Computed values

RhVO₄ [Cmcm, no. 63] / r²SCAN+U / density 5.02 g/cm³ / energy above competing phases -28 meV/atom
KTaTe3 [P63/mmc] / r²SCAN+rVV10 / density 6.02 g/cm³ / energy above competing phases 41 meV/atom / cohesive energy 3.99 eV/atom / states at Fermi level 0.40 per eV per atom
Ce₂Ag₈Al₉ [R3̄m, no. 166] / PBE / density 6.56 g/cm³ / energy above competing phases -20 meV/atom / cohesive energy 3.40 eV/atom / states at Fermi level 0.89 per eV per atom
K₂Pu₃O₁₀ [I4/mmm, no. 139] / r2SCAN / density 7.14 g/cm³ / energy above competing phases 175 meV/atom / cohesive energy 5.13 eV/atom / states at Fermi level 0.24 per eV per atom